Calculated properties

Sr2ZnWO6 (P21/c) / PBE0 / calculated smallest direct gap: 5.64 eV / mass per unit volume: 6.91 g/cm³ / decomposition energy ΔEd (compound minus competing phases): -1 meV per atom
MgCu2SiTe4 (I-42m) / DFT-HSE06 / calculated smallest direct gap: 1.62 eV / calculated band gap including spin-orbit coupling: 1.34 eV
α-Sn2Bi2O7 (Cc) / DFT-HSE06 / calculated smallest direct gap: 3.77 eV
NaIn3Se3 (sodium indium selenide) (Pnnm) / DFT-HSE06 / calculated smallest direct gap: 1.34 eV
Be5Al6Ge5As16 (P-4) / DFT-HSE06 / calculated smallest direct gap: 0.89 eV / calculated band gap including spin-orbit coupling: 0.79 eV / mass per unit volume: 4.37 g/cm³ / decomposition energy ΔEd (compound minus competing phases): 29 meV per atom
HgC12F23 (P-1) / DFT-HSE06 / calculated smallest direct gap: 4.39 eV / calculated band gap including spin-orbit coupling: 4.37 eV
Zn4PS2Br (Pmn2_1) / DFT-HSE06 / calculated smallest direct gap: 2.85 eV / calculated band gap including spin-orbit coupling: 2.84 eV
β-GaAgO2 / DFT-HSE06 / calculated smallest direct gap: 1.94 eV / calculated band gap including spin-orbit coupling: 1.78 eV; vs expt.: band gap = 2.18 eV (β, cristobalite structure)
Cd2HgSrGeS6 (Cc) / DFT-HSE06 / calculated smallest direct gap: 2.82 eV / calculated band gap including spin-orbit coupling: 2.81 eV / decomposition energy ΔEd (compound minus competing phases): 37 meV per atom
Ba2HgTe2 (P4/nmm) / DFT-HSE06 / calculated smallest direct gap: 1.77 eV
Ti2IrO6 (P42/mnm) / r2SCANh / calculated smallest direct gap: 0.86 eV / mass per unit volume: 6.77 g/cm³ / decomposition energy ΔEd (compound minus competing phases): 73 meV per atom
RbCu2Br3 (rubidium copper bromide) (Pnma) / DFT-HSE06 / calculated smallest direct gap: 3.42 eV
Cs6BSb3 (P2_1/m) / r2SCAN+rVV10 / calculated smallest direct gap: 0.98 eV
AgBO2 (Cc) / DFT-HSE06 / calculated smallest direct gap: 2.92 eV / calculated band gap including spin-orbit coupling: 2.78 eV / mass per unit volume: 3.97 g/cm³ / decomposition energy ΔEd (compound minus competing phases): 37 meV per atom
MgSn3O7 (P-1) / DFT-HSE06 / calculated smallest direct gap: 3.42 eV / calculated band gap including spin-orbit coupling: 3.34 eV / mass per unit volume: 6.29 g/cm³ / decomposition energy ΔEd (compound minus competing phases): 40 meV per atom
SrPbSe2 (Fd-3m) / HSEsol / calculated smallest direct gap: 2.48 eV / mass per unit volume: 6.41 g/cm³ / decomposition energy ΔEd (compound minus competing phases): 30 meV per atom
K2MoO4 (C2/m) / DFT-HSE06 / calculated smallest direct gap: 6.02 eV / calculated band gap including spin-orbit coupling: 5.88 eV
Zn2LiPCl2 (I-4m2) / DFT-HSE06 / calculated smallest direct gap: 3.24 eV / mass per unit volume: 3.05 g/cm³ / decomposition energy ΔEd (compound minus competing phases): 20 meV per atom
MgZnHf2N4 (magnesium zinc hafnium nitride) (R3m) / DFT-HSE06 / calculated smallest direct gap: 3.11 eV / calculated band gap including spin-orbit coupling: 2.18 eV
In4Sn3O12 (indium tin oxide) (P-1) / DFT-HSE06 / calculated smallest direct gap: 2.80 eV; vs expt.: In4Sn3O12 (R-3): optical gap = 3.5 eV (rough estimate from transmission spectrum, degenerate n-type sputtered film, optical transmission)
Ca2P2O7 (C2/c) / DFT-HSE06 / calculated smallest direct gap: 7.22 eV
BiPO4 (I41/a) / DFT-r2SCAN / calculated smallest direct gap: 4.27 eV
GeSi7 (P63mc) / DFT-HSE06 / calculated smallest direct gap: 0.77 eV / calculated band gap including spin-orbit coupling: 0.74 eV
Bi2TeO6 (P321) / DFT-HSE06 / calculated smallest direct gap: 3.43 eV / calculated band gap including spin-orbit coupling: 2.81 eV